1. B20 manganese silicide: r2SCAN+rVV10 net magnetic moment 1.0 μB/atom; vs measured: saturation moment per atom = 0.2 μB (below Curie temperature)
2. monoclinic Re$_3$W$_2$S$_6$Se$_4$ (#8), at 8 GPa: r2SCAN+D3(BJ) density of states within about 0.4 eV of the Fermi level 0.273 states/eV per atom